Computed values

ZrO$_2$(001) (monoclinic, clean surface), Mo atom (in ClMoO2; bonded to 2 O and Cl, and to 2 O of the surface) of reacted MoO2Cl2 (split into ClMoO2 (on O and Zr) and Cl (on Zr)), surface coverage 0.93 nm⁻²; PBEsol ΔSCF on r²SCAN+rVV10 geometries (remark: not checked against measurements; the surface is metastable, as it has a lower form; other products may be lower; less sure, as electrons probably drifted into a level that the hole pulls down; less sure for a transition metal in a compound); core-level Mo 3d5/2 binding-energy shift (relative to Mo bonded to 2 O and 2 Cl in gaseous MoO2Cl2): -1.36 eV